Computed values

r2SCAN run on ZrO₂ (zirconium(IV) oxide) in P4₂/nmc, tetragonal, Fe interstitial finished: Bader charge on Fe for defect charge state q = -1 = 0.48 e